Calculated properties

With RPBE//rev-vdW-DF2, we obtain for the Cl-transfer step from adsorbed BHCl to the Rh(211) surface, BHCl* → BH* + Cl* an activation barrier from the adsorbed reactant of 0.20 eV. Calculations on the reaction Mo(N(CH3)2)4* → Mo(CH3NCH2)(N(CH3)2)3* + H* on Mo(321) with rev-vdW-DF2 (remark: this method missed its lab check; the barrier may be far too high, as the path may not begin at the reactant's lowest pose) yield an activation barrier from the adsorbed reactant of 0.48 eV and an energy of the transition state relative to the gas-phase reactant of -3.83 eV. Calculations on loss of a C atom from CCC* to the Ir(211) surface, leaving C2* + C* with optB88-vdW//rev-vdW-DF2 (remark: the same calculation in rev-vdW-DF2 missed its lab check; the barrier may be too low, as DFT didn't follow the whole path) yield an activation barrier from the adsorbed reactant of 1.38 eV. With optB88-vdW//rev-vdW-DF2, we obtain for the dissociation of adsorbed AlBrCl into adsorbed AlBr and Cl on the Al/Sc-terminated Al3Sc(111) surface (remark: the same calculation in rev-vdW-DF2 missed its lab check) an activation barrier from the adsorbed reactant of 0.20 eV. Calculations on the reaction Ru(dmbd)(CO)3* → Ru(dmbd)(CO)2* + CO* on Ru(0001) precovered with 3.8 NH per nm² (1.59 nm² cell, dmbd: 2,3-dimethylbutadiene) with rev-vdW-DF2 (remark: this method missed its lab check on clean surfaces' barriers) yield an activation barrier from the adsorbed reactant of 0.27 eV and an energy of the transition state relative to the gas-phase reactant of -2.86 eV. With RPBE//rev-vdW-DF2, we obtain for the reaction CH3F* → CH3* + F* on Si-terminated hexagonal MoSi2(10-11) an activation barrier from the adsorbed reactant of 0.89 eV and an energy of the transition state relative to the gas-phase reactant of 0.97 eV. With RPBE//rev-vdW-DF2, we obtain for CHCHCCCHCHCC(ads) → CCCHCHCC(ads) + C2H2(ads) on mixed-terminated (Al/Ir) IrAl(110) an activation barrier from the adsorbed reactant of 1.46 eV. Calculations on AlH3(ads) → AlH2(ads) + H(ads) on Al-terminated Al3Ta(110) with RPBE//rev-vdW-DF2 (remark: the top lies below the separated reactants or products) yield an activation barrier from the adsorbed reactant of 0.55 eV and an energy of the transition state relative to the gas-phase reactant of -1.23 eV. With rev-vdW-DF2, we obtain for the reaction Ta((CH3)3CN)* → Ta(CH3C(CH2)(CH3)N)* + H* on N-terminated ε-TaN(10-11) (remark: this method missed its lab check) an activation barrier from the adsorbed reactant of 0.31 eV. Calculations on the dissociation of adsorbed Ti(NH)F4 into adsorbed Ti(NH)F3 and F on the N/Ti-terminated TiN(100) surface with RPBE//rev-vdW-DF2 yield an activation barrier from the adsorbed reactant of 1.14 eV. With RPBE//rev-vdW-DF2, we obtain for CHNH2(ad) → CNH2(ad) + H(ad) on β-Mo2N(001) (Mo/N-terminated) an activation barrier from the adsorbed reactant of 0.24 eV. With RPBE//rev-vdW-DF2, we obtain for the reaction SiFN(CH3)2* → N(CH3)2* + SiF* on Si-terminated C49-TiSi2(021) (axes a < c < b) an activation barrier from the adsorbed reactant of 0.16 eV. With rev-vdW-DF2, we obtain for the reaction H2* → 2 H* on Al/Ni-terminated NiAl(110) precovered with 7.5 Al(CH3) per nm² (A = 0.94 nm²) (remark: this method missed its lab check on clean surfaces' barriers; the layer rearranges into a higher form than its reference, and a lower one may exist; a lower path, on which other bonds change too, may exist; DFT didn't follow the whole path) an activation barrier from the adsorbed reactant of 1.40 eV, a reverse activation barrier from the separately adsorbed products of 1.52 eV, an energy of the transition state relative to the gas-phase reactant of 1.34 eV and an energy of the transition state less that on the clean surface, both relative to the gas of 1.17 eV. Calculations on SiHI3(ads) → SiHI2(ads) + I(ads) on Si-terminated NbSi2(10-12) with r2SCAN+rVV10//rev-vdW-DF2 (remark: the same calculation in rev-vdW-DF2 missed its lab check; an adsorbate has partly split; the barrier may be too low, as DFT didn't follow the whole path) yield an activation barrier from the adsorbed reactant of 0.04 eV. With optB88-vdW//rev-vdW-DF2, we obtain for the reaction H2* → 2 H* on Ni/Si-terminated NiSi(111) precovered with 10.4 Si per nm² (1.16 nm² cell) (remark: the same calculation in rev-vdW-DF2 missed its lab check on clean surfaces' barriers) an activation barrier from the adsorbed reactant of 0.44 eV, a reverse activation barrier from the separately adsorbed products of 1.71 eV, an energy of the transition state relative to the gas-phase reactant of 0.35 eV and an energy of the transition state less that on the clean surface, both relative to the gas of 0.18 eV. Calculations on the reaction CH3CH(CH3)O* → CH3CHCH3* + O* on Al-terminated γ-TiAl(110) with RPBE//rev-vdW-DF2 yield an activation barrier from the adsorbed reactant of 1.09 eV. With rev-vdW-DF2, we obtain for CHC(O)O(ads) → CO2(ads) + CH(ads) on Cu(111) (remark: this method missed its lab check) an activation barrier from the adsorbed reactant of 0.75 eV. With RPBE//rev-vdW-DF2, we obtain for the surface reaction cyclo[CH2CH2CH2CHCH](ads) → cyclo[CH2CH2CHCHCH](ads) + H(ads) on MnP-type RhSi(011) (Si termination, b < a < c setting) an activation barrier from the adsorbed reactant of 0.81 eV and an energy of the transition state relative to the gas-phase reactant of 0.70 eV. Calculations on the reaction CHNH* → CH* + NH* on Si-terminated Mo3Si(110) with optB88-vdW//rev-vdW-DF2 (remark: the same calculation in rev-vdW-DF2 missed its lab check) yield an activation barrier from the adsorbed reactant of 0.94 eV. With rev-vdW-DF2, we obtain for the reaction CH3N* → CH3* + N* on Si-terminated CoSi2(111) (remark: this method missed its lab check; the surface itself rearranges) an activation barrier from the adsorbed reactant of 2.25 eV. Calculations on Pt(CH2CHCH2)(CH2CHCH)* → Pt(CH2CHCH2)* + CH2CHCH* over the Si-terminated (011) facet of PtSi (b < a < c) with RPBE//rev-vdW-DF2 (remark: the barrier may be far too high, as the path may not begin at the reactant's lowest pose; DFT didn't follow the whole path) yield an activation barrier from the adsorbed reactant of 0.78 eV. Calculations on the Cl-transfer step from adsorbed SiCl2(CH3)2 to the Ni(111) surface, SiCl2(CH3)2* → SiCl(CH3)2* + Cl* with r2SCAN+rVV10//rev-vdW-DF2 (remark: the same calculation in rev-vdW-DF2 missed its lab check; further bonds break past the saddle) yield an activation barrier from the adsorbed reactant of 0.50 eV and an energy of the transition state relative to the gas-phase reactant of -0.16 eV. With optB88-vdW//rev-vdW-DF2, we obtain for the reaction C2H5* → C2H4* + H* on Al-terminated θ-CuAl2(001) (remark: the same calculation in rev-vdW-DF2 missed its lab check) an activation barrier from the adsorbed reactant of 1.26 eV. With r2SCAN+rVV10//rev-vdW-DF2, we obtain for CH3CH(CH3)NCHCNC(CH2)CH3* dissociation to CH3CH(CH2)NCHCNC(CH2)CH3* + H* on Ni-terminated δ-Ni2Si(100) (cell axes ordered b < a < c) (remark: the same calculation in rev-vdW-DF2 missed its lab check) an activation barrier from the adsorbed reactant of 0.79 eV. Calculations on the dissociation of adsorbed Hf(NH)I2 into adsorbed HfNI2 and H on the Hf/N-terminated HfN(100) surface with optB88-vdW//rev-vdW-DF2 (remark: the same calculation in rev-vdW-DF2 missed its lab check; the program warned about an electronic state; the barrier may be too low, as DFT didn't follow the whole path) yield an activation barrier from the adsorbed reactant of 0.96 eV. Calculations on the H-transfer step from adsorbed CH2NC(CH3)NC to the Co(0001) surface, CH2NC(CH3)NC* → CHNC(CH3)NC* + H* with r2SCAN+rVV10//rev-vdW-DF2 (remark: the same calculation in rev-vdW-DF2 missed its lab check; its magnetic state may differ from rev-vdW-DF2's) yield an activation barrier from the adsorbed reactant of 0.54 eV. With r2SCAN+rVV10//rev-vdW-DF2, we obtain for the cleavage of the acetylacetonate ligand from adsorbed Al(C2H5)(acac) on Al/Co-terminated CoAl(110) (both fragments remaining adsorbed) (acac: acetylacetonate) (remark: the same calculation in rev-vdW-DF2 missed its lab check; the program warned about an electronic state; the saddle has no imaginary mode on a rigid slab; DFT didn't follow the whole path; the slab's lower magnetic state isn't used) an activation barrier from the adsorbed reactant of 0.83 eV. Calculations on the formation of Ru* and cyclo[CCHCHCHCHCH]* from Ru(cyclo[CCHCHCHCHCH])* on the RuAl(100) surface terminated by Al atoms with rev-vdW-DF2 (remark: this method missed its lab check; only an estimate, as no saddle converged) yield an activation barrier from the adsorbed reactant of 0.93 eV. Calculations on CH3NCH(ads) → CH3N(ads) + CH(ads) on W(110) with rev-vdW-DF2 (remark: this method missed its lab check) yield an activation barrier from the adsorbed reactant of 0.59 eV.